First-principles data

Q: What does DD-PBE0 on HSE06 geometries give for substitutional palladium on the gallium site in wurtzite GaN (P6_3mc, hexagonal) (charge -1, spin 1, about Cs symmetry, nucleus: Ga with 4 N at 1.90 to 1.96 Å, 3.24 Å from the atom with the most spin, mean of 2 alike)?
A: The e²qQ/h for ⁶⁹Ga is -12.9 MHz and the N↑ − N↓ in the atom's Voronoi cell is 0.002 electrons.